First-principles data

Compound & Space group & System & Method & Remark & Result \\
\hline
α-aluminum(III) oxide & - & P_Al center, net spin 1 μB at charge -3 and 0 μB at charge -4 & HISS + one-dimensional multiphonon theory with HSE06 coupling & one charge is never the lowest (negative U); an unsure charge correction; the repulsion is overstated; such values missed their lab check badly, and real capture can be far faster & direct multiphonon-emission cross section for conduction-band electron capture at room temperature, q = -3 3.9e-21 cm² \\
clean Cu(111) & - & C atom (bonded to 2 O and C) of intact adsorbed EtCOOH, coverage 1.14 per nm² & PBEsol ΔSCF on r²SCAN+rVV10 geometries & its lab check passed, but had no case like this & Fermi-referenced C 1s XPS binding energy calibrated to a single measured peak 287.67 eV \\
non-polar orthorhombic (Pbcn) HfO2 with Ce on 6.25% of the cation sites & - & clamped to the polar phase's (001) plane at +2% biaxial strain, in its own lowest orientation, one quasi-random Hf30Ce2O64 cell & r²SCAN & not checked against measurements & total energy relative to the ferroelectric orthorhombic (Pca2_1) film 80.1 meV per formula unit \\
amorphous InGaZnO4 with a low mass density of 5.24 g cm⁻³ & - & O atom (bonded to 1 Ga and 2 Zn; 2.71 Å from the defect) at interstitial H (charge -1; as H on metal; nearest metals In at 1.8 Å, Zn at 2.0 Å, Zn at 2.4 Å, Zn at 2.5 Å and In at 3.2 Å) & LAK on r²SCAN geometries & such values missed their lab check; a learned potential made the glass; usually not the lowest form at this charge & oxygen-17 quadrupolar coupling C_Q 4.28 MHz \\
reaction SiHOH* → OH* + SiH* on Mo/Si-terminated tetragonal MoSi2(110) & - & - & r²SCAN+rVV10//rev-vdW-DF2 & not checked against measurements & reaction energy at infinite separation of the adsorbed species 0.18 eV \\
gaseous SnFI3 & - & name: fluorotriiodotin & r²SCAN-D4//ωB97X-D3(BJ) & not checked against measurements; probably a little low, as the bonds to iodine come out too short & EA_v 1.75 eV; anion vertical electron detachment energy (VEDE) 3.22 eV \\
gas-phase dissociative ionization e⁻ + BMe2(NEtMe) → BMe2⁺ + NEtMe + 2 e⁻ & - & - & r²SCAN-D4//ωB97X-D3(BJ) & not checked against measurements & thermochemical threshold at 0 K 10.96 eV \\
Si4O5N2 in the amorphous state & - & one CO molecule, at one cell's lowest site, centred 2.86 Å from the nearest atom of the undisturbed glass, closest contact C to O 2.70 Å & rev-vdW-DF2 on r²SCAN+rVV10 geometries & not checked against measurements; a learned potential made the glass; for the intact gas, which may also react with the glass & ΔE_sol (free gas → dissolved state, negative if exothermic) -0.06 eV \\
first transition state in the aqueous cleavage of the Si-N bond of Si(OH)2-NH in the ring Si(OH)2NH(SiH2NH)2 (a cluster model of silicon nitride) by water (helped by H3PO4) & - & 3 further explicit waters, etchant at 1 mol/L, associative path; at this point: Si-O forms & B3LYP-D4/C-PCM & - & Si–N_LG distance (LG: leaving group) 1.705 angstrom; magnitude of the imaginary frequency ν‡ 60 1/cm; Si···O distance for the bond being formed 2.717 angstrom; bond angle between the attacking and departing groups 80 ° \\
clean W(110) & - & reaction MoOF4 → MoOF3* + F*, 1.13 nm² cell & r²SCAN+rVV10 & this method missed its lab check on barriers; a lower path may exist; other bonds change too; the adsorbed molecule has a nearly broken bond & E_TS − E_IS, with the adsorbed state as initial state (IS) 0.05 eV \\
electron-induced loss of a singly charged chlorine cation from gas-phase WCl5(OH) leaving neutral WCl4(OH) and 2 free electrons & - & - & B2GP-PLYP-D3(BJ)//ωB97X-D3(BJ) & not checked against measurements & thermochemical threshold at 0 K 15.18 eV \\
wurtzite Al0.67Sc0.33N doped with Hf (18.8% of cation sites), charge-compensated by cation vacancies (6.25% of cation sites) & - & stress-free, one quasi-random Al20Sc16Hf9N48 cell & r²SCAN+rVV10 & the same calculation in HSE06 missed its lab check & calculated VBM–CBM gap (counting any defect levels) 2.05 eV \\
3C-SiC & F-43m & Al on C's site, charge +3, 2 unpaired electrons, Al relaxed off the site, like an interstitial beside a vacancy, no free-carrier scattering & HSE06 (partly with r²SCAN force constants) + T-matrix and Boltzmann transport & the same calculation in r2SCAN missed its lab check on dopants that give free carriers; the defect's scattering is probably a little low; leaves out scattering by the defect's spin or reorientation; may not be converged in the phonon mesh; rough, as it's largely extrapolated to long waves; from a small supercell, whose images affect the defect strongly & κ_lat(300 K) at a defect concentration of 1×10²¹ cm⁻³ 62.8 W/mK \\
CH2CHCH2(ads) on NiSi(111), mixed Ni–Si termination & - & 1.16 nm² cell & rev-vdW-DF2 & not checked against measurements; the surface itself rearranges & average formation energy per adsorbate with respect to CH4 and H2 gases, 6.0 adsorbates/nm² 2.70 eV; average formation energy per adsorbate with respect to CH4 and H2 gases, 6.9 adsorbates/nm² 2.93 eV \\
amorphous SiO2 with 4.1 Si-CH3 per nm² & - & intact adsorbed BuPO3H2, coverage 0.69 per nm² & r²SCAN on r²SCAN+rVV10 geometries & one small patch, and a learned potential made the glass & adsorbate-induced vacuum level shift relative to the adsorbate-free surface 0.03 eV \\
single Ca atom on a pristine 2D InSe sheet, one monolayer thick and freestanding & - & where it lands, in a periodic sheet of 64 atoms & HSE06+rVV10 on r²SCAN+rVV10 geometries & the spin state depends on the k-mesh & highest occupied molecular orbital (HOMO) energy with respect to the vacuum on the atom's side of the sheet -3.65 eV; E_LUMO vs. vacuum level on the side with the atom -3.06 eV \\
the reaction cyclo[CCH2CH2CHCCH2CH2CH]* → cyclo[CCH2CH2CHCCHCH2CH]* + H* on Ir(111) & - & - & RPBE//rev-vdW-DF2 & - & activation barrier relative to the adsorbed reactant 0.40 eV \\
AlAs & F-43m & intrinsic stacking fault on (111), in a short supercell & r²SCAN & this method missed its lab check on alloys & planar fault energy 26.0 mJ/m² \\
ferroelectric Pca2_1 Hf0.5Zr0.5O2(001) film sandwiched between W(110) electrodes under short-circuit conditions & - & 8 cation planes thick, ordered alloy, bcc W strained to fit the film, abrupt single-domain model, polarization counted from cubic fluorite, with 1/2 N added for each outermost cation at its top interface & RPBE on r²SCAN+rVV10 geometries & not checked against measurements; such voltages were far off in lab checks, mostly with the wrong sign & V_bi at D = 0 (top electron barrier minus bottom) 0.06 V \\
amorphous indium gallium zinc oxide with an atomic ratio of In:Ga:Zn = 2:1:2 & - & Ga atom (bonded to 4 O at 1.82 to 1.88 Å), defect-free, quenched sample 4 & r²SCAN with semicore states & such values missed their lab check; a learned potential made the glass; the sign means little, as η is near 1 & ⁷¹Ga QCC (C_Q) -13.4 MHz \\
gaseous BMe3(OH2) & - & name: aquatrimethylboron & ωB97X-D3(BJ) & - & zero-point energy 3.802 eV \\
regular Si-O bond near the interface of nitrided SiO2 on Si(001) & - & 0.9 Å into the amorphous SiO2 from interface 1, total charge 0, reaction: among the atoms of Si-O + H2, a step that breaks H-H and forms Si-H and O-H & r²SCAN+rVV10 & one path at one site in one model; not checked against measurements & ΔE = E_final − E_initial 2.32 eV \\
Al5W & P6322 & W_Al–Al_i complex, lowest such form found & r²SCAN + dilute-defect thermodynamics & not checked against measurements & effective formation energy at 300 °C in the stoichiometric crystal 6.25 eV; E_f^eff (300 °C, 0.2 at.% excess Al) 7.47 eV; E_f^eff (300 °C, 0.2 at.% excess W) 4.75 eV \\
one oxygen atom incorporated on the cobalt sublattice of CoSi at 0.1 Å below the Co/Si-terminated (100) face & - & O relaxes off the site & r²SCAN+rVV10 on rescaled rev-vdW-DF2 geometries & the same calculation in rev-vdW-DF2 missed its lab check on pure metals; the slab may have a lower magnetic state; the clean slab may be magnetic & substitutional incorporation energy of O from H2O gas, with H2 released and the displaced Co placed in ferromagnetic solid Co -0.33 eV \\